Formula, System, Method, Remark, Result
the gas-phase dissociative ionization e⁻ + SO(OH)2 → SO(OH)⁺ + OH + 2 e⁻, parent molecule: sulfurous acid, CCSD(T)//ωB97X-D3(BJ), not checked against measurements, minimum energy thermochemically required for the reaction at 0 K 11.88 eV
amorphous InGaZnO_x (In/Ga/Zn molar ratio 3/1/1), "O atom (bonded to 3 In and 1 Ga; 3.16 Å from the defect) at an O vacancy (charge 0; the missing O was bonded to 3 In and 1 Ga; nearest metals In at 1.7 Å, Ga at 1.7 Å, In at 2.6 Å, In at 2.8 Å and In at 3.5 Å)", DFT-r2SCAN, not checked against measurements; a learned potential made the glass; with the core hole its sign may differ, initial-state chemical shift of the O 1s binding energy from its mean in the defect-free film 0.20 eV; initial-state O 1s core-level binding energy shift relative to the same atom in the defect-free structure -0.20 eV
N_O in a-InGaZnO4 (cooling rate 270 K/ps), "n-type limit (EF at the CBM), ½N2 and ½O2 reservoirs, O site with pre-defect bonds Zn–O 2.00 and 2.00 Å, In–O 2.09 Å, Ga–O 2.26 Å", HISS, "a learned potential made the glass; not checked against measurements, and a related check on crystals missed; one site in one model", E^f (q = -1) 3.66 eV
amorphous Al2O3 with 7.2 F atoms/nm², "surface O atom (bonded to 2 Al, and to B of the adsorbate; 2.0 Å below the adsorbate-free surface's top heavy atom) beside intact adsorbed BF3, at a coverage of 0.90/nm²", r2SCAN+rVV10, "one small patch, and a learned potential made the glass; the surface is metastable, as it has a lower form; a bond of the surface opens", shortest O–Al bond 1.83 angstrom; distance from O to its farthest bonded Al neighbor 2.02 angstrom; surface–adsorbate O–B bond length 1.43 angstrom
"MFM capacitor at 0 V (ferroelectric: tetragonal P4mm PbTiO3 (001), both electrodes: Pt (001))", "PbO-terminated film of 17 cation planes under -2% biaxial strain, fcc Pt electrodes coherently strained to the film, sharp interfaces, monodomain", RPBE on r2SCAN+rVV10 geometries, not checked against measurements, out-of-plane electric field E_film (negative if opposed to the polarization P) -1.8 MV/cm
Ta in place of one Nb atom 0.7 Å below the Si-terminated NbSi2(10-12) surface, -, rev-vdW-DF2, -, h_Ta above the clean-surface top atomic plane -0.76 angstrom; Ta off-centering distance 0.02 angstrom; distance between Ta and the closest Si atom 2.55 angstrom; Bader charge on Ta 0.79 e; max. host atom displacement 0.04 angstrom
otherwise hydrogen-terminated Si(110) surface, "band of the bend of SiH bonded to three Si (2 modes per cell) at the reacting site after the step SiH3* → SiH* + H2(g) (at two bonded surface atoms (Si-SiH3 and Si-H)), in-plane cell area of 1.3 nm²", r2SCAN+rVV10, "not checked against measurements; this method's intensities are noisy on Si and Ge, and weak ones by twofold or more; the product may have lower forms", "infrared intensity I⊥ (per cell, field perpendicular to the surface plane) 2.8 km/mol"
gas-phase ligand-exchange reaction BCl3 + AlH(CH3)2 → BHCl2 + Al(CH3)2Cl, -, ωB97X-D3(BJ), -, "B-H distance (new bond, first product) 1.19 angstrom; Mayer bond order of the new B-H bond in the first product 0.98; charge on B in the first product from Hirshfeld population analysis 0.16 e; r_Al–Cl (new bond in product 2) 2.11 angstrom; Al–Cl Mayer bond order in the second product (new bond) 1.14; q_Hirshfeld(Al) in product 2 0.58 e"
beta-Ga2O3, "Ga-site W (W_Ga), at the Ga site with 6 O neighbors (average distance 2.00 Å), spin moment 1 μB in the +2 charge state and 2 μB in the +1 charge state", DFT-HSE06, "the carrier changes its orbital on the way; the host also self-traps holes; from an extrapolated curve; such barriers missed their lab check, and real ones can be far lower", "hole capture barrier Eb (classical, CCD, initial charge state q = +1) 1.05 eV"
amorphous In-Ga-Zn oxide (In:Ga:Zn = 1:1:2), "O atom (bonded to 3 Zn; to 4 Zn without the defect; 2.59 Å from the defect) at an O vacancy holding one H (charge +1; as H on metal; the missing O was bonded to 1 In, 1 Ga and 2 Zn; nearest metals Zn at 1.9 Å, Ga at 1.9 Å, In at 2.2 Å, Zn at 2.4 Å and In at 3.4 Å)", HSE06 on r2SCAN geometries, such values missed their lab check; a learned potential made the glass, NQCC C_Q for ¹⁷O 2.95 MHz
wet-etch step in which H3PO4 in water breaks the Si-O bond of the SiO2 cluster model Si(OH)3-OSi(OH)3, "extra explicit waters: 3, etchant: 1 M, mechanism: associative", PBE0-D3(BJ)/SMD//B3LYP-D4, this method missed its lab check, largest free energy barrier at 25 °C measured from the reactants or any preceding minimum 72.1 kJ mol⁻¹; lg(k/s⁻¹) per bond from Eyring theory at 25 °C and c(etchant) = 1 mol/L 0.2
Σ3 (110) twist grain boundary in fcc Ag, -, PBEsol + Landauer transport, the same calculation in r2SCAN missed its lab check; a lower structure may exist, Sharvin-corrected specific resistance 0.300 fΩ m²; mean electron reflection probability 21.3 %; G/A (Landauer) 0.7109 ×10¹⁵ S/m²